{"formula": "diamond cubic Si", "sg": "Fd-3m", "case": "Te on Si's site next to a vacancy of Si, charge -1, spin 1/2, about Cs symmetry, nucleus: Si with 3 Si at 2.36 to 2.40 Å, with the most spin, mean of 2 alike", "xc": "r2SCAN on HSE06 geometries", "integrated spin magnetization in the atom's Voronoi volume [electrons]": 0.234}